Simulation summary

dimerized Si(100)-(2×1) slab with one Si–NH2 and one Si–H bond per dimer (all Si–NH2 on the same side of the row), band of the wag of NH2 bonded to Hf and Si (one mode per cell) at the reacting site after the step N-H* + HfCl4 → N-HfCl3* + HCl, 1.2 nm² cell by rev-vdW-DF2 (remark: not checked against measurements; the product may have lower forms) → absolute IR intensity A per cell (E-field perpendicular to the surface) 16 km/mol
β-Si3N4(0001) with 6.0 NH2/nm² and 6.0 NH/nm², band of the antisymmetric N-H stretch of hydrogen-bonded NH2 bonded to Si (the lower in wavenumber of 2 such; 3 modes per cell) at the reacting site after the step N-MoF5* + N2H4 → N-MoF4(NHNH2)* + HF (earlier: MoF6 binds at N-H and loses F as HF; one surface proton had also moved), 1.5 nm² cell by PBEsol (remark: not checked against measurements; the product may have lower forms) → absolute IR intensity A per cell (E-field perpendicular to the surface) 62 km/mol